Computed values

r2SCAN gives GeSc2Se2Te2 (I-4m2) (under biaxial strain of -2.4% in the (001) plane) a lattice constant a of 5.638 Å, a lattice constant c of 11.07 Å, a density of 5.433 g/cm³, a mean distance to the nearest neighbour of 2.772 Å, a shortest distance from Ge to its first shell of neighbours of 2.822 Å and a longest distance from Ge to its first shell of neighbours of 2.830 Å.
PBE gives fluorite-type lanthanum dihydride (Fm-3m) a density of states within about 0.2 eV of the Fermi level of 0.288 states/eV per atom and a mean Fermi velocity of 5.542 10⁵ m/s.
LDA predicts that BaCaMn2O6 (P4/mmm) (remark: not the ground state) has a net moment of 0.59 μB/atom.
PBE gives tetragonal zirconium trialuminide a density of states within about 0.2 eV of the Fermi level of 0.272 states/eV per atom.